First-principles data

SrSn6Bi2 intermetallic [C2/m, monoclinic] | r2SCAN+rVV10 | imaginary part of the interband dielectric function at 0.5 eV 67 | imaginary part of the interband dielectric function at 0.75 eV 62 | imaginary part of the interband dielectric function at 1 eV 60 | imaginary part of the interband dielectric function at 1.25 eV 50 | imaginary part of the interband dielectric function at 1.5 eV 43 | imaginary part of the interband dielectric function at 2 eV 30
LaNiIrSnP [P4/nmm, tetragonal] | r²SCAN | volume-specific absorption cross-section σ_abs/V of a small sphere in H₂O (400–700 nm) 13 μm²/μm³ | volume-specific absorption cross-section σ_abs/V of a small sphere in H₂O (700–1350 nm) 4.0 μm²/μm³
Hf2NiPtCu2Al2 [P-4m2] | r²SCAN | occupation n_3d per Cu atom 9.7 | occupied Cu 3d band center relative to the Fermi level -3.53 eV | occupation n_3p per Al atom 2.6 | occupied Al 3p band center relative to the Fermi level -3.46 eV
scandium rhodium sulfide Sc7Rh2S2 [Imm2, orthorhombic] | r²SCAN | resistivity × MFP, worst axis 76.7 ×10⁻¹⁶ Ω m²
CrHPO3·2H2O [P2_12_12_1, orthorhombic] | r2SCAN+U | occupation n_3d per Cr atom 4.4 | barycentre of the filled part of the Cr 3d band referenced to the valence band edge E_v -1.38 eV | occupation n_1s per H atom 0.5 | barycentre of the filled part of the H 1s band referenced to the valence band edge E_v -8.06 eV | occupation n_3p per P atom 1.5 | barycentre of the filled part of the P 3p band referenced to the valence band edge E_v -7.58 eV
barium silver telluride Ba2AgTe [Cmcm, orthorhombic] | r2SCAN+rVV10 | volume-specific absorption cross-section σ_abs/V of a small sphere in H₂O (400–700 nm) 16 μm²/μm³ | volume-specific absorption cross-section σ_abs/V of a small sphere in H₂O (700–1350 nm) 14 μm²/μm³
BaLaCuS3 [Pnma] | r²SCAN | pressure coefficient of the band gap dE_g/dP -15.3 meV/GPa | calculated volume deformation potential of the band gap a_V 1.00 eV | calculated derivative of the smallest direct gap with respect to ln V 1.00 eV | bulk modulus 65.4 GPa
C22H22Cl2CuN2O8S2 [P-1, triclinic] | r2SCAN+rVV10 | formation energy from the elements -0.07 eV atom⁻¹
hafnium palladium copper silicide HfPdCuSi2 [I-4m2, tetragonal] | r²SCAN | bulk modulus 171 GPa
calcium bismuth fluoride CaBi2F8 [I4/mmm, tetragonal] | r²SCAN | calculated band gap 4.28 eV
CaScZn4 intermetallic [F-43m, cubic] | r²SCAN | Ca 3d partial density of states at the Fermi level per eV per Ca atom 0.49 | Sc 3d partial density of states at the Fermi level per eV per Sc atom 1.08 | Zn 3d partial density of states at the Fermi level per eV per Zn atom 0.010
titanium chromium phosphide TiCrP [P-62m, hexagonal] | r²SCAN | mean Ti Bader volume 9.4 Å3 | mean Cr Bader volume 11.4 Å3 | mean P Bader volume 17.2 Å3